Simulation summary

## AlAs (aluminum arsenide), diffusion of interstitial In, charge state +1
RPA+ on HSE06's orbitals results
remark: The program warned of gap_may_close
migration energy for three-dimensional diffusion: 0.66 eV

## Ag2HgSnTe2S2 (C2), Li-for-Hg substitution (LiHg)
r2SCAN+rVV10 with HSE06 band edges results
E(0/-) - E_VBM: 0.12 eV
E_CBM - E(0/-): 0.53 eV

## C8H14ClGaN6S2 (P-1), Br-for-Cl substitution (BrCl), assuming phase equilibrium with the bulk decomposition products
r2SCAN+rVV10 with HSE06 band edges results
midgap formation energy: -0.01 eV

## V3GeN (Cmcm), dilute Se dopant
DFT (r2SCAN) results
remark: it replaces Ge
dissolution enthalpy under solute-saturated conditions: 1.56 eV
volume change: 0.9 Å³ per solute atom

## ZnIn4P4S (11-20) surface (R3m), top layer ZnIn4P4S, then ZnIn4P4S
r2SCAN+rVV10 results
displacement of surface zinc atoms away from the middle of the slab: -0.69 Å
displacement of surface phosphorus atoms away from the middle of the slab: 0.28 Å
displacement of surface sulfur atoms away from the middle of the slab: -0.29 Å

## MgTe (magnesium telluride) (F-43m), F-for-Te substitution (FTe)
DD-RSH-CAM results
remark: further charges may be stable
E(+/-) - E_VBM: 2.86 eV
E_CBM - E(+/-): 1.18 eV

## antiperovskite Sr3SnO (Pm-3m), La-for-Sr substitution (LaSr)
r2SCAN+rVV10 with HSE06 band edges results
E(+/0) - E_VBM: 0.16 eV
E_CBM - E(+/0): 0.00 eV

## LiAsO3 (lithium metaarsenate) (C2/c), (010) surface plane, top layer Li, then half a layer of O and Li, from the bulk band edges
DFT (r2SCAN) results
ionization potential (IP): 7.78 eV